First-principles data

Si diffusion along the Σ3(112)[1-10] symmetric tilt GB in bcc W; PBEsol (remark: the same calculation in r2SCAN missed its lab check); migration energy of the Si–vacancy pair on W sites along [1-10] 1.99 eV; migration energy of the Si–vacancy pair on W sites along [11-1] 1.91 eV